Simulation summary

non-crystalline InGaZnO4, O atom (bonded to 2 In, 1 Ga and 1 Zn at 1.85 to 2.42 Å), defect-free, quenched sample 6 | r²SCAN with semicore states (remark: such values missed their lab check; a learned potential made the glass) | ¹⁷O quadrupolar coupling constant C_Q -2.80 MHz